formula; symmetry; case; experimental value; method; remark; result
Bi2FeAlO6; P4/mmm, no. 123; at 6 gigapascals; -; HSE06; -; magnetization M 0.10 Bohr magnetons per atom
TaAs; I41md; +3% biaxial strain in the (110) plane; -; PET-OMat-S (machine-learned potential); -; volume per atom 18.5 A^3/atom
InGa3O6; Cm, no. 8; under uniaxial strain of +1.6% in the [001] direction; -; PBE; -; "maximum distance from O to its first-shell neighbors 2.229 Å; avg. transverse strain εT -0.524 %"
NaSbSeTe; R3m, no. 160; -; -; PBEsol; -; volume per atom 28.0 A^3/atom
TiVN2; P-6m2, no. 187; at 4 gigapascals; -; LDA; -; "density of states N(E) averaged over approximately EF ± 0.2 eV 0.493 states/eV per atom; mean Fermi velocity ⟨vF⟩ 3.076 10⁵ m/s"
Ba3ZrTi2O9; Pmm2; -; -; PET-MAD-S 1.6 (machine-learned potential); -; volume per atom 13.7 A^3/atom
ReMoO6; Cmmm, no. 65; (100) plane strained biaxially by +0.75%; -; PBE; -; volume per atom 15.2 A^3/atom
GeSi3O8; P2/m, no. 10; under uniaxial strain of +3% in the [100] direction; -; PBEsol; -; volume per atom 8.3 A^3/atom
YHf2Nb; Pmm2; -; -; PBE; -; "density of states N(E) averaged over approximately EF ± 0.2 eV 1.016 states/eV per atom; mean Fermi velocity ⟨vF⟩ 2.694 10⁵ m/s"
CuGaO2; P3m1, no. 156; -; -; PBEsol; -; magnetization M 0.03 Bohr magnetons per atom
InF3; Pm-3m, no. 221; -; InF3 (R-3c): band gap 8.2 eV; PBE; -; calculated VBM–CBM gap 3.58 eV
WReTe4; P-6m2; at 6 GPa; -; r2SCAN+rVV10; -; density of states N(E) averaged over approximately EF ± 0.2 eV 0.537 states/eV per atom
NbWMo2; Pm; -; -; PBEsol; -; "unit-cell parameter a 5.477 Å; unit cell dimension b 4.480 Å; c-axis length 5.492 Å; ρ 12.24 g/cm3; average nearest-neighbor distance 2.730 Å; lattice angle β of the conventional cell 109.4 deg"
NiCl2; P-3m1; -; -; r2SCAN; -; magnetization M 0.67 Bohr magnetons per atom
Cu2CN2; I4/mmm, no. 139; (100) plane strained biaxially by -0.75%; -; vdW-DF-cx; without LO-TO splitting; highest phonon wavenumber at q = 0 (without LO–TO splitting) 1948 cm^-1
KLaSn2O6; Amm2; on the lattice of KLaTi2O6; -; PBEsol; without LO-TO splitting; highest phonon wavenumber at q = 0 (without LO–TO splitting) 963 cm^-1